NdCdPO (R$\bar{3}$m); DFT-r2SCAN; electron occupation of the 5d subshell per neodymium atom: 1.5; centroid of the occupied Nd 5d PDOS (E$_{VBM}$ = 0): -3.94 eV; electron occupation of the 4d subshell per cadmium atom: 10; centroid of the occupied Cd 4d PDOS (E$_{VBM}$ = 0): -8.89 eV; electron occupation of the 3p subshell per phosphorus atom: 4.5; centroid of the occupied P 3p PDOS (E$_{VBM}$ = 0): -2.43 eV
Ti$_{4}$AuGeN$_{2}$ (P$\bar{6}$m2); DFT-r2SCAN; electron occupation of the 4p subshell per germanium atom: 2.9; band center ε_4p − E$_{F}$ of occupied Ge states: -3.75 eV; electron occupation of the 2p subshell per nitrogen atom: 4.1; band center ε_2p − E$_{F}$ of occupied N states: -5.75 eV
Cs$_{2}$KTe$_{3}$ (Cmcm); r2SCAN+rVV10; electron occupation of the 5p subshell per tellurium atom: 4.8; band center ε_5p − E$_{F}$ of occupied Te states: -1.76 eV
Sr$_{2}$Rh$_{3}$PdGe$_{4}$ (P$\bar{4}$m2); DFT-r2SCAN; electron occupation of the 4p subshell per germanium atom: 2.9; band center ε_4p − E$_{F}$ of occupied Ge states: -3.32 eV
Ba$_{2}$GaRuO$_{6}$ (Fm$\bar{3}$m); DFT-r2SCAN; electron occupation of the 4d subshell per ruthenium atom: 5.7; centroid of the occupied Ru 4d PDOS (E$_{VBM}$ = 0): -4.16 eV; electron occupation of the 2p subshell per oxygen atom: 5.1; centroid of the occupied O 2p PDOS (E$_{VBM}$ = 0): -2.67 eV
Ba$_{2}$BiSbO$_{6}$ (Pn$\bar{3}$); DFT-r2SCAN; electron occupation of the 5p subshell per barium atom: 5.9; centroid of the occupied Ba 5p PDOS (E$_{VBM}$ = 0): -11.96 eV; electron occupation of the 6s subshell per bismuth atom: 1.7; centroid of the occupied Bi 6s PDOS (E$_{VBM}$ = 0): -8.10 eV; electron occupation of the 6p subshell per bismuth atom: 1.2; centroid of the occupied Bi 6p PDOS (E$_{VBM}$ = 0): -4.81 eV
La$_{2}$Pt$_{9}$In (Cmmm); DFT-r2SCAN; electron occupation of the 5s subshell per indium atom: 1.2; band center ε_5s − E$_{F}$ of occupied In states: -6.77 eV; electron occupation of the 5p subshell per indium atom: 2.2; band center ε_5p − E$_{F}$ of occupied In states: -3.97 eV
LaRh$_{4}$O$_{8}$ (C2/m); DFT-r2SCAN; electron occupation of the 2p subshell per oxygen atom: 4.8; band center ε_2p − E$_{F}$ of occupied O states: -4.54 eV